Simulation summary

| compound | symmetry | system | theory | computed widest gap near the Fermi level [eV] | computed gap between filled and empty levels [eV] | measured |
|---|---|---|---|---|---|---|
| monoclinic Cd9TeSe8 | Cm, #8 | close pair | HSE06 | 1.509 | 1.509 | - |
| zinc-blende ZnS | F-43m | - | HSE06@PBE | 3.409 | 3.409 | band gap 3.68 eV (zinc blende, direct, bulk) |